DFT results

1. monoclinic ordered Hf$_{0.5}$Zr$_{0.5}$O$_{2}$ in P2$_{1}$, Si$_{\mathrm{Zr}}$, alloy with an ordered atomic arrangement: r2SCAN with HSE06 band edges (remark: a further charge may be stable) q$_{max}$ (stable charge states) 0.00 e, lowest stable charge state -2 e
2. As2Se3 in C2/m, Cl on Se's site, on the 4i site with 3 As neighbours at a mean 2.62 Å: DD-RSH-CAM (remark: this method missed its lab check) q$_{max}$ (stable charge states) 1 e, lowest stable charge state -1 e